DFT results

Task: estimate the HSE06 ΔSCF on r2SCAN geometries result for the metal atom (of those within 4 Å) whose 1s level changes most at interstitial H (charge +1) in In-Ga-Zn oxide (amorphous, 2:2:1 metal atomic ratio) (remark: not checked against measurements; a learned potential made the glass; some sites include a lasting rearrangement of the glass).
Answer: scatter (1σ) of the core-level Zn 2p binding-energy shift (over 11 sites where that is Zn) 0.31 eV